We ran G0W0 from r2SCAN on F2 K1 N1 O1 (#62) and found that its minimum vertical gap from one-shot GW before the excitonic correction is 7.08 eV.
We ran G0W0 from r2SCAN on barium strontium tin oxide (BaSr2Sn3O9) (#5) and found that its minimum vertical gap from one-shot GW before the excitonic correction is 3.86 eV.
When O1 Pr2 S2 (#14) is calculated with G0W0 from r2SCAN (remark: 4f levels left out), the minimum vertical gap from one-shot GW before the excitonic correction is 3.95 eV.
When NaC6O3N3H15Br (#159) is calculated with G0W0 from r2SCAN, the minimum vertical gap from one-shot GW before the excitonic correction is 7.62 eV.
We ran G0W0 from r2SCAN on neodymium tantalum oxide (NdTa3O9) (#11) (remark: 4f levels left out) and found that its minimum vertical gap from one-shot GW before the excitonic correction is 5.31 eV.
When calcium niobium oxide (Ca4Nb6O19) (#197) is calculated with G0W0 from r2SCAN, the minimum vertical gap from one-shot GW before the excitonic correction is 3.75 eV.
We ran G0W0 from r2SCAN on hexagonal BTO and found that its minimum vertical gap from one-shot GW before the excitonic correction is 3.60 eV.
We ran G0W0 from r2SCAN on H1 I1 Li2 O1 (#62) and found that its minimum vertical gap from one-shot GW before the excitonic correction is 7.15 eV.
When α-silicon nitride is calculated with G0W0 from r2SCAN, the minimum vertical gap from one-shot GW before the excitonic correction is 7.09 eV.
We ran G0W0 from r2SCAN on samarium magnesium hydride (SmMg2H7) (#92) (remark: 4f levels left out) and found that its minimum vertical gap from one-shot GW before the excitonic correction is 4.39 eV.
When bismuth oxide (Bi4O7) (#2) is calculated with G0W0 from r2SCAN, the minimum vertical gap from one-shot GW before the excitonic correction is 2.50 eV.
We ran G0W0 from r2SCAN on rubidium samarium selenide (RbSmSe4) (#125) (remark: 4f levels left out) and found that its minimum vertical gap from one-shot GW before the excitonic correction is 2.65 eV.
When SnO(SeO4) (C2/c) (gap: G0W0) is calculated with G0W0 from r2SCAN, the minimum vertical gap from one-shot GW before the excitonic correction is 4.60 eV.
When monoclinic SrBiO3 is calculated with G0W0 from r2SCAN, the minimum vertical gap from one-shot GW before the excitonic correction is 2.13 eV.
When Pr2O2S (P-3m1) is calculated with G0W0 from r2SCAN (remark: 4f levels left out), the minimum vertical gap from one-shot GW before the excitonic correction is 5.05 eV.
We ran G0W0 from r2SCAN on γ-magnesium hydride and found that its minimum vertical gap from one-shot GW before the excitonic correction is 6.33 eV.
We ran G0W0 from r2SCAN on Dy2O3 (Ia-3) (remark: 4f levels left out) and found that its minimum vertical gap from one-shot GW before the excitonic correction is 6.14 eV.
We ran G0W0 from r2SCAN on wolframite indium niobate and found that its minimum vertical gap from one-shot GW before the excitonic correction is 5.20 eV.